{"compound": "pristine (110) surface of rutile SnO₂", "system": "ordered monolayer of the alcohol C4H10O (R-OH → RO* + H*, R = butyl, H* on a surface anion), 2.33 molecules per nm², 1 per cell", "method": "r2SCAN+rVV10 on rev-vdW-DF2 geometries", "remark": "not checked against measurements; sensitive to the slab's thickness", "reaction energy per molecule (from the uncoated surface and the gas, negative if favourable) [eV]": -2.38}
{"compound": "clean Pt(111) single-crystal surface", "system": "ordered monolayer of the phosphonic acid C6H6F9O3P (R-PO(OH)2 → RPO3H* + ½ H2, R = 1H,1H,2H,2H-perfluorohexyl), 3 molecules per nm², 1 per cell", "method": "BEEF-vdW on rev-vdW-DF2 geometries", "remark": "not checked against measurements", "reaction energy per molecule (from the uncoated surface and the gas, negative if favourable) [eV]": -0.80, "work function of the uncoated surface [eV]": 5.92}